First-principles data

Q: What does r2SCAN on HSE06 geometries give for the fluorine–fluorine complex (F(O)–F(O)) in alpha-quartz silicon(IV) oxide (charge +1, spin 1/2, about C1 symmetry, nucleus: O with 2 Si at 1.59 to 1.63 Å, 1.59 Å from the atom with the most spin, the higher in isotropic coupling's size of 2 such) (remark: this charge is never the stable one; in a test radical the isotropic part was over 25% off the all-electron value)?
A: The Fermi contact hyperfine coupling a_iso of ¹⁷O is -52.6 MHz and the ¹⁷O anisotropic hfi parameter (A∥ − a)/2 is -14.4 MHz.

Q: What does hybrid DFT (HSE06) give for the hafnium vacancy (V(Hf)) in monoclinic hafnium(IV) oxide (#14) (charge -1, spin 1/2, about C1 symmetry, nucleus: O with 1 O at 1.32 Å and 1 Hf at 2.73 Å, part of the defect and with the most spin) (remark: the state is in doubt)?
A: The Fermi contact hyperfine coupling a_iso of ¹⁷O is -52.2 MHz, the ¹⁷O anisotropic hfi parameter (A∥ − a)/2 is -110 MHz, the ¹⁷O quadrupole coupling constant is 18.1 MHz, the asymmetry parameter η is 0.63, the atomic spin population (Voronoi partitioning) is 0.645 electrons and the atomic s spin population ρs (PAW sphere) is 0.011 electrons.